Computed values

With r2SCAN+rVV10, we obtain for a 6-atom W cluster on bare hexagonal La2O3(0001) (lowest-energy non-flat-lying structure) a shortest W-W distance in the cluster of 2.39 angstrom, a shortest distance to a surface O atom of 2.02 angstrom, a cluster net charge from Bader analysis of 0.35 e, a cluster net spin magnetic moment from Hirshfeld analysis of 1.5 μB and a metal–support adhesion energy of the whole cluster, with the free cluster held in its adsorbed shape (positive if bound) of 7.45 eV.